Crystal  Case  Theory  Remark  Result
amorphous In-Ga-Zn-O (In:Ga:Zn = 2:2:1)  Zn atom (bonded to 4 O at 1.92 to 1.98 Å), defect-free, quenched sample 1  HSE06 on r²SCAN geometries  such values missed their lab check; a learned potential made the glass  ⁶⁷Zn quadrupole coupling C_Q (eQV_zz/h) 13.9 MHz
amorphous In-Zn-O with In:Zn = 1:1  Zn atom (bonded to 4 O; 2.60 Å from the defect) at interstitial H (charge +1; as a hydroxyl; nearest metals In at 2.6 Å, Zn at 2.6 Å, In at 2.7 Å, In at 2.9 Å and In at 3.0 Å)  HSE06 on r²SCAN geometries  such values missed their lab check; a learned potential made the glass; includes a lasting rearrangement of the glass  ⁶⁷Zn quadrupole coupling C_Q (eQV_zz/h) -24.1 MHz
amorphous In-Ga-Zn-O (In:Ga:Zn = 1:1:4)  Zn atom (bonded to 4 O; 3.08 Å from the defect) at an O vacancy (charge +2; the missing O was bonded to 2 Ga and 1 Zn; nearest metals Zn at 2.6 Å, Ga at 3.0 Å, Zn at 3.1 Å, Ga at 3.1 Å and In at 3.1 Å)  HSE06 on r²SCAN geometries  such values missed their lab check; a learned potential made the glass; includes a lasting rearrangement of the glass; the sign means little, as η is near 1  ⁶⁷Zn quadrupole coupling C_Q (eQV_zz/h) 16.5 MHz
am-InGaZnO₄  Zn atom (bonded to 4 O; 3.34 Å from the defect) at an O vacancy holding one H (charge +1; as H on metal; the missing O was bonded to 3 In and 1 Zn; nearest metals Zn at 1.8 Å, In at 2.2 Å, In at 2.3 Å, In at 2.5 Å and Zn at 3.0 Å)  HSE06 on r²SCAN geometries  such values missed their lab check; a learned potential made the glass  ⁶⁷Zn quadrupole coupling C_Q (eQV_zz/h) -14.0 MHz
amorphous In-Ga-Zn-O (In:Ga:Zn = 3:1:2)  Zn atom (bonded to 4 O; 3.16 Å from the defect) at interstitial H (charge +1; as a hydroxyl; nearest metals In at 2.6 Å, In at 2.6 Å, In at 2.7 Å, Ga at 2.8 Å and Ga at 2.9 Å)  HSE06 on r²SCAN geometries  such values missed their lab check; a learned potential made the glass  ⁶⁷Zn quadrupole coupling C_Q (eQV_zz/h) 27.7 MHz
amorphous In-Ga-Zn-O (In:Ga:Zn = 2:1:3)  Zn atom (bonded to 4 O; 2.40 Å from the defect) at interstitial H (charge -1; as a hydroxyl; nearest metals Zn at 2.4 Å, Zn at 2.5 Å, In at 2.6 Å, In at 2.6 Å and In at 2.7 Å)  r²SCAN  such values missed their lab check; a learned potential made the glass; metals trap two of the electrons, and in HSE06 such forms are almost never as stable as charge +1; includes a lasting rearrangement of the glass  ⁶⁷Zn quadrupole coupling C_Q (eQV_zz/h) 19.5 MHz; electric-field-gradient (EFG) asymmetry η 0.08
amorphous In-Ga-Zn-O (In:Ga:Zn = 2:1:2)  Zn atom (bonded to 4 O at 1.87 to 2.16 Å), defect-free, quenched sample 4  LAK on r²SCAN geometries  such values missed their lab check; a learned potential made the glass; the sign means little, as η is near 1  ⁶⁷Zn quadrupole coupling C_Q (eQV_zz/h) 26.6 MHz
amorphous In-Ga-Zn-O (In:Ga:Zn = 1:1:2)  Zn atom (neighbours O at 1.80, 1.87 and 2.01 Å; nearest metal In at 2.81 Å; 2.45 Å from the defect) at an O vacancy (charge +2; the missing O was bonded to 3 In and 1 Zn; nearest metals In at 2.1 Å, In at 2.2 Å, Zn at 2.4 Å, In at 2.8 Å and Zn at 3.5 Å)  HSE06 on r²SCAN geometries  such values missed their lab check; a learned potential made the glass; includes a lasting rearrangement of the glass  ⁶⁷Zn quadrupole coupling C_Q (eQV_zz/h) 50.8 MHz; electric-field-gradient (EFG) asymmetry η 0.82
amorphous In-Ga-Zn oxide (In:Ga:Zn = 1:3:6)  Zn atom (bonded to 4 O and 1 H; to 4 O without the defect; 2.06 Å from the defect) at interstitial H (charge -1; as H on metal; nearest metals Ga at 1.6 Å, Zn at 2.0 Å, Zn at 2.1 Å, Zn at 3.2 Å and Zn at 3.3 Å)  HSE06 on r²SCAN geometries  such values missed their lab check; a learned potential made the glass; usually not the lowest form at this charge  ⁶⁷Zn quadrupole coupling C_Q (eQV_zz/h) -12.0 MHz
amorphous In-Zn oxide (In:Zn = 1:3)  Zn atom (bonded to 4 O; 2.64 Å from the defect) at interstitial H (charge -1; as H on metal; nearest metals Zn at 1.6 Å, Zn at 1.7 Å, Zn at 2.6 Å, Zn at 2.6 Å and Zn at 2.8 Å)  LAK on r²SCAN geometries  such values missed their lab check; a learned potential made the glass; usually not the lowest form at this charge; includes a lasting rearrangement of the glass  ⁶⁷Zn quadrupole coupling C_Q (eQV_zz/h) 16.4 MHz
amorphous Ga-Zn oxide (Ga:Zn = 1:2)  Zn atom (bonded to 4 O; 3.11 Å from the defect) at an O vacancy holding one H (charge +1; as H on metal; the missing O was bonded to 2 Ga and 1 Zn; nearest metals Ga at 1.7 Å, Zn at 2.9 Å, Ga at 3.0 Å, Zn at 3.4 Å and Zn at 3.4 Å)  LAK on r²SCAN geometries  such values missed their lab check; a learned potential made the glass  ⁶⁷Zn quadrupole coupling C_Q (eQV_zz/h) -18.5 MHz
amorphous Ga-Zn-O with Ga:Zn = 1:5  Zn atom (bonded to 4 O; 2.86 Å from the defect) at interstitial H (charge +1; as a hydroxyl; nearest metals Ga at 2.3 Å, Zn at 2.6 Å, Ga at 2.7 Å, Zn at 2.9 Å and Zn at 3.1 Å)  LAK on r²SCAN geometries  such values missed their lab check; a learned potential made the glass  ⁶⁷Zn quadrupole coupling C_Q (eQV_zz/h) 6.6 MHz
amorphous Ga-Zn-O with Ga:Zn = 2:1  Zn atom (bonded to 4 O; 2.73 Å from the defect) at interstitial H (charge -1; as a hydroxyl; nearest metals Zn at 2.6 Å, Zn at 2.6 Å, Zn at 2.6 Å, Zn at 2.7 Å and Zn at 2.7 Å)  r²SCAN  such values missed their lab check; a learned potential made the glass; metals trap two of the electrons, and in HSE06 such forms are almost never as stable as charge +1; includes a lasting rearrangement of the glass  ⁶⁷Zn quadrupole coupling C_Q (eQV_zz/h) 30.4 MHz; electric-field-gradient (EFG) asymmetry η 0.30
amorphous In-Ga-Zn-O (In:Ga:Zn = 4:2:3)  Zn atom (bonded to 3 O; 2.62 Å from the defect) at interstitial H (charge -1; as a hydroxyl; nearest metals Zn at 2.6 Å, In at 2.6 Å, In at 2.7 Å, Ga at 2.8 Å and Ga at 3.1 Å)  r²SCAN  such values missed their lab check; a learned potential made the glass; it may ionize in a larger cell; metals trap two of the electrons, and in HSE06 such forms are almost never as stable as charge +1  ⁶⁷Zn quadrupole coupling C_Q (eQV_zz/h) 23.2 MHz; electric-field-gradient (EFG) asymmetry η 0.59
amorphous In-Zn-O with In:Zn = 1:2  Zn atom (bonded to 4 O at 1.93 to 2.10 Å), defect-free, quenched sample 2  HSE06 on r²SCAN geometries  such values missed their lab check; a learned potential made the glass; the sign means little, as η is near 1  ⁶⁷Zn quadrupole coupling C_Q (eQV_zz/h) 18.6 MHz
amorphous In-Ga-Zn oxide (In:Ga:Zn = 1:3:2)  Zn atom (bonded to 5 O at 1.92 to 2.24 Å), defect-free, quenched sample 3  r²SCAN with semicore states  such values missed their lab check; a learned potential made the glass  ⁶⁷Zn quadrupole coupling C_Q (eQV_zz/h) 9.1 MHz
amorphous In-Ga-Zn oxide (In:Ga:Zn = 10:1:1)  Zn atom (bonded to 3 O; to 4 O without the defect; 2.94 Å from the defect) at interstitial H (charge -1; as a hydroxyl; nearest metals In at 2.6 Å, Zn at 2.6 Å, In at 2.7 Å, In at 2.8 Å and Zn at 2.9 Å)  LAK on r²SCAN geometries  such values missed their lab check; a learned potential made the glass; it may ionize in a larger cell; metals trap two of the electrons, and in HSE06 such forms are almost never as stable as charge +1  ⁶⁷Zn quadrupole coupling C_Q (eQV_zz/h) 49.6 MHz
amorphous In-Ga-Zn-O (In:Ga:Zn = 4:1:1)  Zn atom (bonded to 4 O; 3.73 Å from the defect) at an O vacancy (charge 0; the missing O was bonded to 1 In, 1 Ga and 2 Zn; nearest metals Ga at 1.6 Å, In at 1.7 Å, Zn at 2.4 Å, Zn at 2.5 Å and Zn at 3.5 Å)  r²SCAN  such values missed their lab check; a learned potential made the glass; the sign means little, as η is near 1  ⁶⁷Zn quadrupole coupling C_Q (eQV_zz/h) 21.3 MHz; electric-field-gradient (EFG) asymmetry η 1
amorphous In-Zn-O with In:Zn = 1:5  Zn atom (bonded to 5 O at 2.03 to 2.12 Å), defect-free, quenched sample 1  r²SCAN with semicore states  such values missed their lab check; a learned potential made the glass  ⁶⁷Zn quadrupole coupling C_Q (eQV_zz/h) 10.7 MHz
amorphous In-Ga-Zn-O (In:Ga:Zn = 2:3:1)  Zn atom (bonded to 4 O; 1.46 Å from the defect) at an O vacancy holding one H (charge -1; as H on metal; the missing O was bonded to 1 In, 2 Ga and 1 Zn; nearest metals Zn at 1.5 Å, Ga at 1.8 Å, Ga at 2.1 Å, Zn at 2.6 Å and In at 3.6 Å)  r²SCAN  such values missed their lab check; a learned potential made the glass; metals trap two of the electrons, and in HSE06 such forms are almost never as stable as charge +1  ⁶⁷Zn quadrupole coupling C_Q (eQV_zz/h) 6.3 MHz; electric-field-gradient (EFG) asymmetry η 0.27
amorphous In-Ga-Zn oxide (In:Ga:Zn = 5:1:6)  Zn atom (neighbours O at 1.85, 1.96, 1.98 and 2.33 Å; nearest metal In at 2.70 Å; 2.7 Å from the defect) at an O vacancy (charge +2; the missing O was bonded to 3 In and 1 Zn; nearest metals In at 2.4 Å, In at 2.5 Å, Zn at 2.7 Å, In at 2.9 Å and Zn at 3.1 Å)  LAK on r²SCAN geometries  such values missed their lab check; a learned potential made the glass  ⁶⁷Zn quadrupole coupling C_Q (eQV_zz/h) 40.9 MHz; electric-field-gradient (EFG) asymmetry η 0.51